[r2SCAN+rVV10] initially clean Al(100) after adsorption of 12.6 S atoms per nm², 1.27 nm² surface cell (remark: a rebuilt layer, which a real surface needn't reach): average Bader charge before modification on lifted surface Al bonded to 4 added S = 0.00 e, mean Bader charge after the modification, lifted surface Al bonded to 4 S of the added atoms = 2.35 e, average length of the intact Al–Al back bonds before surface modification, for a lifted surface Al that binds 4 added S = 2.820 Å, mean length after the modification step of the back bonds to aluminum that remain intact, at a lifted surface aluminum atom bonded to 4 of the added sulfur atoms = 3.079 Å
[RPBE on r2SCAN+rVV10 geometries] a shorted capacitor of polar (Pca21) Hf0.5Zr0.5O2 (001) between Mo(110) electrodes, 8 cation planes thick, ordered alloy, bcc Mo strained to fit the film, abrupt single-domain model, polarization counted from cubic fluorite, with W in place of the metal of the electrode's first plane at its top interface, polarized toward the top interface (remark: not checked against measurements): out-of-plane E-field in the film (negative if depolarizing) = 2.4 MV/cm
[r2SCAN+rVV10] supported Mg_3 cluster on bare m-HfO2(-111), lowest total energy among the structures sampled, no cluster-surface reaction (remark: this method missed its lab check): E/atom above the bulk metal = 0.56 eV, E_bind per atom, free-atom reference (positive = stable) = 1.26 eV
[r²SCAN] H_i near the SiO2/GaN interface, both polar faces of GaN, defect 1.2 Å deep in GaN from interface 1, gallium face (0001) in contact with SiO2, attached to 1 N when its charge is +1 and 1 Ga when it is -1 (remark: one site in one model; its depth differs with its charge; the same calculation in HSE06 missed its lab check): E(+1/-1) − EV, with EV of GaN = 1.20 eV
[ωB97M-V//ωB97X-D3(BJ)] gas-phase formation of InCl2F and SiClF3 from InCl3 and SiF4 via ligand exchange (remark: not checked against measurements; the saddle lies below the separated products; part of the path wasn't followed, so the barrier may be higher): activation enthalpy ΔH‡ at 298 K relative to separated reactants (singlet pathway) = 54.7 kJ mol⁻¹
[HISS] a Ge dangling bond (backed by two Si and one Ge) with B in place of the Ge near the interface of SiO2 on relaxed Si0.25Ge0.75(001), 1.4 Å into the Si0.25Ge0.75 from interface 1 (remark: one site in one model; the same calculation in HSE06 missed its lab check): E(0/-1) − EV, with EV of Si0.25Ge0.75 = 0.91 eV
[r²SCAN] Ni2Al3 (P-3m1), Ir-on-Ni substitution: QTAIM atomic charge q(Ir) = -4.40 e, Ir site moment, m(Ir) = 0 μ_B, V_rel = 6.4 Å3, minimum Ir-Al distance = 2.46 Å, minimum Ir-Ni distance = 2.76 Å
[r2SCAN-D4/SMD//B3LYP-D4 with no outer waters] aqueous conversion of [Sc(H3SiO4)(OH)(H2O)4]⁺ (octahedral, singlet, ligand bound by 1 O, protonated at O ×3) to [Sc(H3SiO4)(OH)(H2O)5]⁺ (pentagonal bipyramidal, singlet, ligand bound by 1 O, protonated at O ×3), balanced by liquid water; ligand, in any protonation state: silicate (remark: not checked against measurements; a structure keeps a stray imaginary mode): standard Gibbs free energy change at 25 °C = 12.4 kJ mol⁻¹
[HSE06 ΔSCF] Al2O3 film on (0001)-oriented 4H-SiC, O atom (bonded to 4 Al at 1.81 to 2.13 Å; 2.3 Å from the defect's centre; 5.0 Å into the amorphous Al2O3 from the interface at the Si face (0001) of 4H-SiC) at an O vacancy (charge 0; 5.3 Å into the amorphous Al2O3 from the interface at the C face (000-1) of 4H-SiC) in a stack (remark: atoms' shifts narrowly missed their lab check; one small model of the interface; not converged with the cell's size): O 1s CLS vs. the same atom with the defect absent = 0.13 eV
[HSE] zincblende cadmium sulfide (F-43m), interstitial Ni (remark: a lower state may be missing; this method missed its lab check on levels): PL band width W(300 K) for electron capture by the +2 state = 0.39 eV
[r2SCAN with HSE06 band edges] InAl3As4 (P-43m), interstitial Co, ordered alloy (remark: a lower state may be missing; such peaks were too low in GaN): emission peak energy for radiative hole capture in charge state 0 = 1.17 eV
[LAK with a full core hole on r2SCAN geometries] indium gallium oxide (amorphous, 1 In per 2 Ga), O atom (neighbours Ga at 1.81 Å (which has 4 O), In at 2.10 Å (6 O), In at 2.11 Å (6 O); 3.83 Å from the defect) at an O vacancy (charge +2; the missing O was bonded to 1 In and 2 Ga; nearest metals Ga at 1.8 Å, Ga at 2.2 Å, In at 2.7 Å, Ga at 3.5 Å and Ga at 3.5 Å), broadening width 1 eV, energies corrected to reproduce the experimental peak in ZnO (remark: such values missed their lab check; a learned potential made the glass; includes a lasting rearrangement of the glass): leading-edge position of the O K-edge XAS at σ_abs = 0.25 Mb = 532.03 eV, intensity-weighted mean energy of the O K-edge absorption (528–548 eV) = 538.47 eV, O K-edge XAS peak position (1st of 2 peaks) = 534.0 eV, O K-edge absorption peak energy (2nd of 2 peaks) = 538.3 eV